Computed values

amorphous phase of InGaZnO4 (270 K/ps quench), Ga atom (bonded to 4 O; 3.67 Å from the defect) at an O vacancy (charge 0; the missing O was bonded to 3 In and 1 Ga; nearest metals In at 1.5 Å, In at 2.1 Å, In at 2.4 Å, Ga at 2.8 Å and In at 3.7 Å) by r²SCAN (remark: not checked against measurements; a learned potential made the glass; with the core hole its sign may differ) -> initial-state ΔBE(Ga 1s) vs. the Ga mean in the defect-free film 0.07 eV, initial-state gallium 1s core-electron binding energy minus that of the same atom without the defect -0.06 eV